Computed values

[SevenNet-l3i5 (machine-learned potential)] FeCo4Pt6Rh in Pmm2: formation energy per atom = -0.10 eV/atom